θ-copper dialuminide in I4/mcm, tetragonal, Nb(Cu) / r2SCAN (remark: not checked against measurements) / relaxation volume 14.9 Å3 / slope of the defect formation energy versus biaxial strain in the (001) plane (tensile positive) -120 meV/% / dE_f/dε (uniaxial stress ∥ [100], tensile ε > 0) -38 meV/%
Ni2Al3 in P-3m1, trigonal, V(Ni) / r2SCAN / relaxation volume in a 180-site supercell -1.9 Å3 / shortest vacancy–Al distance 2.34 Å
wurtzite GaN in P63mc, Sr on Ga's site, in its lowest form at each charge / DD-r2SCAN (remark: not checked against measurements) / defect relaxation volume in charge state -1 at EF = E_VBM 15.6 Å3 / ΔV_rel (q = -1, EF = EC) 9.5 Å3 / sensitivity of the defect formation energy to biaxial tensile strain in the (001) plane, charge state -1, electron chemical potential at the VBM -316 meV/% / slope of defect formation energy vs. tensile strain, uniaxial stress along [100], charge -1, Fermi level at the valence band edge -106 meV/%
theta-TaN in P-6m2, P on Ta's site / PBEsol (remark: not checked against measurements) / relaxation volume -0.4 Å3 / local magnetic moment on the solute atom 0.0 μ_B / defect-induced change in total magnetic moment 0.0 μ_B / slope of the defect formation energy versus biaxial strain in the (001) plane (tensile positive) 38 meV/% / dE_f/dε for uniaxial stress ∥ [100] (ε > 0 in tension, min. over orientations) -1 meV/% / strain sensitivity of the defect formation energy under [100] uniaxial tensile stress, signed maximum over orientations 20 meV/%
hafnium zirconate in Pc, monoclinic, (W(Hf) + H(i)) complex, an ordered alloy, in its lowest form at each charge / r2SCAN (remark: not checked against measurements) / V_rel (q = 0) -1.6 Å3
diamond-cubic germanium, Mg(i), in the lowest form on its migration path / PBEsol (remark: the same calculation in r2SCAN missed its lab check) / defect relaxation volume in charge state +2 at EF = E_VBM 20.1 Å3 / ΔV_rel (q = +2, EF = EC) 34.3 Å3
CuAu-type InGaAs2, (V(As) + V(Ga)) complex, an ordered alloy, in its lowest form at each charge / DD-r2SCAN (remark: not checked against measurements) / V_rel (q = 0) 2.3 Å3 / slope of the defect formation energy versus biaxial strain in the (001) plane (tensile positive) for charge state 0 -35 meV/% / min. dE_f/dε over orientations (uniaxial stress ∥ [100], tetragonal cell, tensile ε > 0, q = 0) -35 meV/% / strain coefficient of the formation energy (tension positive) for uniaxial loading along [100] of the tetragonal cell with free lateral relaxation, most positive over orientations, charge 0 1 meV/%
rutile GeO2 in P42/mnm, Si on Ge's site next to a vacancy of Ge, in its lowest form at each charge / HSE06 (remark: not checked against measurements) / defect relaxation volume in charge state -3 at EF = E_VBM 4.3 Å3 / ΔV_rel (q = -3, EF = EC) -21.1 Å3
m-hafnium dioxide, (V(O) + V(O)) complex, in its lowest form at each charge / HSE06 (remark: the pair may not be bound; not checked against measurements) / defect relaxation volume in charge state +3 at EF = E_VBM 0.2 Å3 / ΔV_rel (q = +3, EF = EC) 0.4 Å3
β-trisilicon tetranitride in P63/m, hexagonal, (O(i) + O(i)) complex, in its lowest form at each charge / DD-r2SCAN (remark: not checked against measurements) / defect relaxation volume in charge state -1 at EF = E_VBM 11.6 Å3 / ΔV_rel (q = -1, EF = EC) 9.3 Å3
wurtzite zinc(II) oxide in P6₃mc, No. 186, substitutional K impurity at the Zn site, in its lowest form at each charge / DD-r2SCAN (remark: not checked against measurements) / defect relaxation volume in charge state -1 at EF = E_VBM 11.7 Å3 / ΔV_rel (q = -1, EF = EC) 9.2 Å3 / sensitivity of the defect formation energy to biaxial tensile strain in the (001) plane, charge state -1, electron chemical potential at the VBM -119 meV/% / slope of defect formation energy vs. tensile strain, uniaxial stress along [100], charge -1, Fermi level at the valence band edge -33 meV/%
zirconium trialuminide in I4/mmm, tetragonal, Zr(Al), site of multiplicity 4 and symmetry 4mm, D023 structure / r2SCAN / relaxation volume in a 128-site supercell 10.4 Å3 / Bader charge on the Zr antisite 0.64 e
hexagonal close-packed elemental ruthenium, Mo(Ru) / RPBE (remark: the same calculation in PBEsol missed its lab check) / relaxation volume 1.9 Å3 / slope of the defect formation energy versus biaxial strain in the (001) plane (tensile positive) -45 meV/% / dE_f/dε (uniaxial stress ∥ [100], tensile ε > 0) -17 meV/%
α-quartz silicon(IV) oxide, (C(Si) + O(i)) complex, in its lowest form at each charge / HSE06 (remark: not checked against measurements) / V_rel (q = 0) -9.7 Å3 / slope of the defect formation energy versus biaxial strain in the (001) plane (tensile positive) for charge state 0 53 meV/% / rate of change of the formation energy with uniaxial-stress tensile strain along [100], q = 0, lowest value over orientations -13 meV/% / strain sensitivity of the defect formation energy under [100] uniaxial tensile stress, signed maximum over orientations (q = 0) 63 meV/%
C in Fd-3m, interstitial H, in its lowest form at each charge / HSE06 / V_rel (q = 0) 4.9 Å3 / slope of the defect formation energy versus biaxial strain in the (001) plane (tensile positive) for charge state 0 -252 meV/% / rate of change of the formation energy with uniaxial-stress tensile strain along [110], q = 0, lowest value over orientations -233 meV/% / strain sensitivity of the defect formation energy under [110] uniaxial tensile stress, signed maximum over orientations (q = 0) -17 meV/%
Cu in Fm-3m, interstitial Cl / r2SCAN / relaxation volume in a 216-site supercell 28.4 Å3 / distance from the point-defect atom to the closest copper atom 2.18 Å / Bader charge on the Cl point-defect atom -0.70 e